First-principles data

| Crystal | Space group | Case | Functional | Remark | Result |
|---|---|---|---|---|---|
| InGaZnO<sub>4</sub> with an amorphous structure | - | O atom (bonded to 3 Ga; 2.71 Å from the defect) at an O vacancy holding one H (charge +1; as H on metal; the missing O was bonded to 1 In, 2 Ga and 1 Zn; nearest metals Zn at 2.0 Å, Ga at 2.2 Å, In at 2.3 Å, Zn at 3.3 Å and Ga at 3.4 Å) | LAK on r2SCAN geometries | such values missed their lab check; a learned potential made the glass; includes a lasting rearrangement of the glass | electric quadrupole coupling constant C_Q of the O-17 nucleus 5.44 MHz |
| bare Ru(0001) | - | inhibitor layer of (diethylamino)trimethylsilane (bound by SiMe3(NEt2) → SiC7H18N* + ½ H2), 1.57 nm² cell | RPBE//r2SCAN+rVV10 | r2SCAN+rVV10 missed its lab check on layers' densities and losses | saturation packing density, limited by available sites or by a loss of over 1.0 eV in energy gain relative to the first molecule 1.9 molecules per nm² |
| the gas-phase reaction Ag(NMe2) → AgH + MeN=CH2 | - | - | r2SCAN-D4//PBE0-D3(BJ) | not checked against measurements | enthalpy of activation at 298 K (one step) 145.1 kJ mol⁻¹ |
| H-passivated 2×1 Si(100) surface with each dimer atom capped by a single H | - | recoil ejection of SiH from the surface, T = 0 K, supercell area 1.18 nm², outward normal recoil of the whole SiH species, with its Si atom 1.39 Å deeper than the topmost atom and 3 Si–Si bonds to the surface | HSE06 on r2SCAN geometries | the same calculation in r2SCAN missed its lab check on differences between elements' cohesive energies | E<sub>removal</sub> (neutral SiH to infinite separation, unrelaxed) 7.18 eV |
| Y- and Ta-codoped o-HfO<sub>2</sub> (Pca2₁), Y at 3.12% and Ta at 3.12% of the cation sublattice | - | stress-free, one Hf<sub>30</sub>YTaO<sub>64</sub> SQS, homogeneous ferroelectric reversal along the tetragonal-mediated path | r2SCAN+rVV10 | - | saddle-point volume per cation site 33.31 Å³; calculated energy gap (at the transition state) 4.53 eV |
| the reaction SiHOC(CH3)(CHC(CH3)(O))* → SiOC(CH3)(CHC(CH3)(O))* + H* on Co(0001) | - | - | RPBE//rev-vdW-DF2 | - | activation energy from the adsorbed reactant 0.60 eV |
| rock-salt TiN | Fm-3m | Nb migration by the vacancy mechanism, path: the lowest for long-range travel, on Ti's site, paired with a vacancy of Ti | DFT (PBEsol) | a rival form or path lies close; not checked against measurements | migration barrier at a hydrostatic volumetric strain of -1.5% 4.965 eV; migration barrier at a hydrostatic volumetric strain of +1.5% 4.661 eV; migration energy at -2% biaxial strain in the (001) plane for the most favorable orientation 4.770 eV; migration energy at +2% biaxial strain in the (001) plane for the most favorable orientation 4.084 eV; minimum hopping barrier among orientations at ε = -1% under uniaxial stress σ ∥ [100] 4.675 eV; minimum hopping barrier among orientations at ε = +1% under uniaxial stress σ ∥ [100] 4.663 eV |
| reaction CH<sub>2</sub>C(O)CC(C)O* + O* → CHC(O)CC(C)O* + OH* on the Mo(321) surface | - | - | rev-vdW-DF2 | not checked against measurements | ΔE<sub>r</sub> (each adsorbed species calculated separately) 0.20 eV |